Calculated properties

Zr3Co [Cmcm], [010], [001] shear strain component = +2.25% | PBEsol | density of states within about 0.2 eV of the Fermi level 1.136 states/eV per atom | energy relative to the unstrained cell 1.283 meV/atom | shear stress 0.961 GPa
Ti3N2 [R-3m], at the lattice parameters of Hf3N2 | OFR2 | density of states within about 0.2 eV of the Fermi level 0.574 states/eV per atom
BaGe2 [P-3m1] | HISS | density of states within about 0.2 eV of the Fermi level 0.067 states/eV per atom
SnSiGe2 [Pm], +2% uniaxial strain along [010] | r2SCAN+SOC | density of states within about 0.2 eV of the Fermi level 0.023 states/eV per atom | energy relative to the unstrained cell 3.408 meV/atom | uniaxial stress, positive in tension 2.152 GPa
Y2VCu3 [R-3m] | r²SCAN | density of states within about 0.2 eV of the Fermi level 0.704 states/eV per atom | spin polarisation near the Fermi level -19.09 % | largest spin moment on one atom 2.673 μB
Ti2Ru6B [Fm-3m] | rVV10 | density of states within about 0.2 eV of the Fermi level 1.260 states/eV per atom
Sr2Zn2GeSn [P-6m2] | SCAN+rVV10 | density of states within about 0.2 eV of the Fermi level 0.251 states/eV per atom
Cr3Si-type Nb3Si | r²SCAN | density of states within about 0.2 eV of the Fermi level 1.252 states/eV per atom
ScRhGa5 [P4/mmm] | HSE06 | density of states within about 0.2 eV of the Fermi level 0.235 states/eV per atom | shear modulus (Hill average) 51.65 GPa | Young's modulus (Hill average) 132.9 GPa | elastic constant C11 195.8 GPa | elastic constant C12 33.07 GPa | elastic constant C13 73.61 GPa
InAu2Sb [Pm] | rev-vdW-DF2 | density of states within about 0.2 eV of the Fermi level 0.409 states/eV per atom | mean Fermi velocity 8.716 10⁵ m/s
Hf2TiSe6 [R-3], -3% biaxial strain in the (0001) plane | vdW-DF3-opt1 | density of states within about 0.2 eV of the Fermi level 0.172 states/eV per atom
MnSn [P2_13] | r²SCAN | density of states within about 0.2 eV of the Fermi level 0.710 states/eV per atom | spin polarisation near the Fermi level -42.87 % | largest spin moment on one atom 3.859 μB
La2AgSn [Fm-3m] | r²SCAN | density of states within about 0.2 eV of the Fermi level 0.995 states/eV per atom | mean Fermi velocity 2.177 10⁵ m/s | Drude plasma energy (mean over directions) 2.684 eV | resistivity times mean free path, ρλ (mean over directions) 22.32 10⁻¹⁶ Ω m²
Mo3IrPt2 [P4/mmm] | OFR2 | density of states within about 0.2 eV of the Fermi level 0.776 states/eV per atom
Ni3Pd [I4/mmm] | PBEsol | density of states within about 0.2 eV of the Fermi level 1.635 states/eV per atom | mean Fermi velocity 2.459 10⁵ m/s | spin polarisation near the Fermi level -78.23 % | shear modulus (Hill average) 90.26 GPa | Young's modulus (Hill average) 238.0 GPa | elastic constant C11 290.2 GPa
CaIrSn [P4/nmm], +3% biaxial strain parallel to (001), zero out-of-plane strain | r²SCAN | density of states within about 0.2 eV of the Fermi level 0.537 states/eV per atom | energy relative to the unstrained cell 23.77 meV/atom | mean in-plane stress, positive in tension 5.036 GPa